Simulation summary

amorphous ZrF4, reaction Zr(CH3)2* + 2 F* → Zr vacancy + ZrF2(CH3)2(g) at a top Zr atom (originally bonded to 6 F), 1.39 nm² cell
functional: r2SCAN+rVV10
remark: not checked against measurements; one site of one small amorphous model
etch product desorption energy: 2.85 eV

fluorinated monoclinic ZrO2(-111), with 18.0 F per nm², reaction ZrI3* + F* → Zr vacancy + ZrFI3(g) at a top Zr atom (originally bonded to already come out onto the surface, 6.4 Å from its site, and has 6 F), in a rebuilt form of the surface, 1.33 nm² cell
functional: RPBE//r2SCAN+rVV10
remark: not checked against measurements; the surface has many rebuilt forms, and lower ones may exist; the surface is metastable, as it has a lower form
etch product desorption energy: 0.44 eV